compound; symmetry; case; method; remark; result
LaYCo4Cu4As4; Pm; -; DFT-PBEsol; -; "DOS within ~0.4 eV of EF 0.803 states/eV per atom; spin polarisation near the Fermi level -16.98 %; largest local magnetic moment (spin contribution) 0.786 μB"
Th2BiPTe2; P-4m2; -; DFT-PBEsol; -; formation energy -1.01 eV per atom
CoPdSi2; P21; +3% uniaxial strain along [010]; PET-OMat-S (machine-learned potential); -; "E_strain 3.834 meV atom⁻¹; uniaxial normal stress (compression negative) 2.954 GPa"
LiAu3; Pm-3m; -; DFT-PBE; -; "DOS within ~0.2 eV of EF 0.331 states/eV per atom; mean Fermi velocity ⟨vF⟩ 7.493 10⁵ m/s"
HgZnSSe; Pmm2; -; Stillinger-Weber (force field); -; "Voigt–Reuss–Hill shear modulus 26.93 GPa; E_Hill 71.55 GPa; ν_VRH 0.328; polycrystalline longitudinal sound velocity 4.015 km s⁻¹; transverse acoustic velocity vT in polycrystalline form 2.029 km s⁻¹; Debye temperature from elastic constants 235.0 K"
Zr2SSe2Te; P3m1; -; DFT-PBEsol; -; DOS within ~0.4 eV of EF 0.476 states/eV per atom
CHfSiO6; P1; -; PBE0@PBE; -; calculated E_gap 7.51 eV
HfZr3C3N; R3m; biaxial ε∥ = +1.6%, (0001) plane; DFT-r2SCAN; -; "DOS within ~0.2 eV of EF 0.148 states/eV per atom; E_strain 10.51 meV atom⁻¹; average in-plane stress (tensile positive) 8.292 GPa"
CdTiO2Se; P4/mmm; -; RPBE; -; lowest optical phonon frequency at Γ (imaginary shown as negative) -312.6 cm-1
Ga2GeSiO7; Cm; -; revPBE; doubtful: it includes the strain energy of another functional's geometry; formation energy -1.80 eV per atom
GeBi2S2Te2; -; ultrathin sheet, +3.2% in-plane uniaxial strain perpendicular to the shortest lattice vector; DFT-PBEsol; doubtful; ionisation energy 5.62 eV
ordered InP0.5As0.5; P-4m2; biaxial ε∥ = +1%, (110) plane; DFT-PBE; -; "E_strain 1.168 meV atom⁻¹; average in-plane stress (tensile positive) 0.698 GPa"